hexagonal MnNiGa (P6<sub>3</sub>/mmc, No. 194), (11-20)-oriented surface, slab: large | learned potential, on a structure that it relaxed and DFT didn't | adsorption energy of O by a learned potential, on a structure that it relaxed and DFT didn't: -0.625 eV
W<sub>2</sub>NiB<sub>2</sub> (Immm, No. 71), (112)-oriented surface | learned potential, on a structure that it relaxed and DFT didn't | adsorption energy of O by a learned potential, on a structure that it relaxed and DFT didn't: -1.154 eV